Computed values

r²SCAN+rVV10 shifted to the HSE06 gap predicts that Sr2CaP2 in Ibam has a refractive index n (λ → ∞) of 2.57, an electronic dielectric constant of 6.63, a n(589 nm) of 3.08, an optical anisotropy Δn in the long-wavelength limit of 0.119, a birefringence at 589 nm of 0.108 and a direct-transition absorption onset at α = 1 × 10⁴ cm⁻¹ of 2.01 eV.
DFT-r2SCAN predicts that Ba₁₂Au₅O₂ in C2/m has a Ba 5d PDOS at E_F (states/eV/Ba atom) of 0.88, an Au 5d PDOS at E_F (states/eV/Au atom) of 0.036 and an O 2p PDOS at E_F (states/eV/O atom) of 0.043.
DFT-r2SCAN predicts that NbVGaC in P6₃mc has an atomic volume of 13.2 Å³ per atom.
r²SCAN+rVV10 predicts that PTeCl₉ in Ima2 has an average Bader charge of P of 2.96 e, an average Bader charge of Te of 1.86 e and an average Bader charge of Cl of -0.54 e.
DFT-r2SCAN gives V₂CoRhGe₂ in Pm an electron density-of-states effective mass of 1.0 m₀, an effective conduction band density of states (300 K) of 2.5e+19 cm^-3, an energy difference between the first and second conduction bands of 0.00 eV, a valence-band hole effective mass of 2.1 m₀, an effective hole mass for density of states calculations of 2.8 m₀ and a valence band effective density of states N_v at room temperature of 1.2e+20 cm^-3.
r²SCAN+rVV10 predicts that C14H10ClNO2 in P-1 has an average Bader charge of C of 0.23 e, an average Bader charge of H of 0.08 e, an average Bader charge of O of -1.20 e, an average Bader charge of N of -1.29 e and an average Bader charge of Cl of -0.24 e.
DFT-r2SCAN gives Mn₄AuSiC₂ in P6̄m2 a ΔE_f of -0.10 eV per atom.
DFT-r2SCAN predicts that HfGa in Cmcm has a resistivity–mean free path product along the worst axis of 30.5 ×10⁻¹⁶ Ω m².
DFT-r2SCAN predicts that K₂NHS₂O₆ in C2/c has an energy separation between the two highest valence bands of 0.00 eV.
r²SCAN+rVV10 gives C₂₀S₂F₁₄ in C2/m a V_zz(S) of 19.9 ×10²¹ V/m², a (V_xx − V_yy)/V_zz at the S site of 0.98, a modulus of the sulfur nuclear quadrupole coupling e²Qq/h of 33.5 MHz and a highest pure quadrupole resonance frequency of sulfur of 19.2 MHz.
r²SCAN shifted to the HSE06 gap predicts that titanite-type NaTiO(PO₄) has a refractive index n (λ → ∞) of 1.87, an electronic dielectric constant of 3.49, a n(589 nm) of 1.91, an optical anisotropy Δn in the long-wavelength limit of 0.228, a birefringence at 589 nm of 0.254 and an Abbe number of 27.
r²SCAN+rVV10 predicts that NaAg₂ScBr₆ in R3 has an in-plane (ab) electron effective mass of 3.2 m₀ and an effective mass of electrons along the crystallographic c axis of 25 m₀.
r²SCAN+rVV10 predicts that La₅SnBi₄ in I4/m has a reflectivity at 450 nm of 37 %, a reflectivity at 550 nm of 33 %, a reflectivity at 633 nm of 34 % and a reflectivity at 650 nm of 34 %.
DFT-r2SCAN predicts that HfZrCuZn in P4mm has a resistivity–mean free path product along the worst axis of 21.4 ×10⁻¹⁶ Ω m² and a charge-current spin polarization P_j of -14 %.
DFT-r2SCAN gives MnAu₆Al in I4/mmm a reflectivity at 450 nm of 51 %, a reflectivity at 550 nm of 59 %, a reflectivity at 633 nm of 66 % and a reflectivity at 650 nm of 68 %.
DFT-r2SCAN gives BaMg₂RuGa in P4/mmm a density of states at the Fermi energy of 0.42 per eV per atom.